| Formula | Functional | Remark | Electron Schottky barrier [eV] | Hole Schottky barrier [eV] | measured |
|---|---|---|---|---|---|
| I4/mcm CuAl2(101) on Fd-3m Si(100) | r²SCAN+rVV10 with HSE06 band edges | this method failed a lab check: a barrier's change between two metals on one substrate | 0.551 | 0.565 | - |
| monolayer phosphorene on RuO2(110) | r²SCAN+rVV10 with HSE06 band edges | the sheet didn't stay whole; this method failed a lab check: a barrier's change between two contacts, against spectra | 0.341 | 1.18 | - |
| TiS2/single-layer GaTe junction | r²SCAN+rVV10 with HSE06 band edges | this method failed a lab check: a barrier's change between two contacts, against spectra | 1.78 | 0.344 | - |
| tetragonal In(101)/tetragonal BaWO4(001) interface | r²SCAN+rVV10 with HSE06 band edges | this method failed a lab check: a barrier's change between two metals on one substrate | 1.53 | 4.69 | - |
| rhombohedral SrSn2As2(0001)/hexagonal BN(0001) interface | r²SCAN+rVV10 with HSE06 band edges | this method failed a lab check: a barrier's change between two metals on one substrate | 2.56 | 2.96 | - |
| hexagonal Sc5Si3(0001)/trigonal CaI2(0001) interface | r²SCAN+rVV10 with HSE06 band edges | this method failed a lab check: a barrier's change between two metals on one substrate | 0.538 | 3.74 | - |
| P4/mmm MnIr(110) on I4/mmm Ba2HfS4(110) | r²SCAN+rVV10 with HSE06 band edges | this method failed a lab check: a barrier's change between two metals on one substrate | -0.324 | 1.95 | - |
| hexagonal Co(0001)/orthorhombic CaCl2(010) interface | r²SCAN+rVV10 with HSE06 band edges | this method failed a lab check: a barrier's change between two metals on one substrate | 2.96 | 4.08 | - |
| orthorhombic Cr3C2(001)/cubic CdF2(111) interface | r²SCAN+rVV10 with HSE06 band edges | this method failed a lab check: a barrier's change between two metals on one substrate | 0.216 | 5.01 | - |
| P63/mmc Ti(10-10) on F-43m CdTe(110) | r²SCAN+rVV10 with HSE06 band edges | this method failed a lab check: a barrier's change between two metals on one substrate | -0.129 | 1.42 | Ti on CdTe: Schottky barrier for holes 1.15 eV |
| R-3c Ni3C(01-12) on Fm-3m Li3Sb(110), fit 2 | r²SCAN+rVV10 with HSE06 band edges | this method failed a lab check: a barrier's change between two metals on one substrate | 0.752 | 0.277 | - |
| orthorhombic ScGe(001)/cubic MgO(100) interface | r²SCAN+rVV10 with HSE06 band edges | this method failed a lab check: a barrier's change between two metals on one substrate | 2.56 | 4.13 | - |